We ran rev-vdW-DF2 on ordered SnS0.5Se0.5 [No. 38] and found that its mass per unit volume is 5.679 g/cm³, its nearest-neighbor distance averaged over all atoms is 2.670 Å, its a-axis lattice constant is 4.195 Å, its lattice constant b is 4.185 Å, its length of lattice vector c is 11.61 Å and its average distance from the Sn site to its 5 nearest neighbors is 2.911 Å.